Computed values

compound; symmetry; case; functional; remark; result
β-Ga2O3; C2/m; calcium substituting for gallium neighboring nitrogen substituting for oxygen; HSE06 hybrid DFT; "Ca_Ga–N_O(+1) has rearranged away from the named sites; the host may rearrange around Ca_Ga–N_O(+1)"; net spin moment (charge +1) 1 μB
zincite (ZnO); -; gallium substituting for zinc neighboring magnesium substituting for zinc; HSE06 hybrid DFT; -; net spin moment (charge +1) 0 μB
alpha-Al2O3; -; hafnium substituting for aluminum; HSE06 hybrid DFT; -; "net spin moment (charge +1) 0 μB; net spin moment (charge 0) 1 μB; net spin moment (charge -1) 0 μB"
alpha-GaN; -; indium substituting for gallium neighboring magnesium substituting for gallium; HSE06 hybrid DFT; a level of In_Ga–Mg_Ga(0) may be missing; net spin moment (charge 0) 1 μB